- bare cubic TaN(100), distorted, surface N atom (bonded to 2 Ta, and to C of the adsorbate; 0.8 Å above the adsorbate-free surface's top heavy atom) beside reacted CF (split into C (on N and Ta) and F (on Ta)), coverage 0.65 per nm²: r²SCAN+rVV10 (remark: the thin slab distorts; the surface is metastable, as it has a lower form; other products may be lower) bond length N-Ta 2.05 Å, bond length N-C (to the adsorbate) 1.38 Å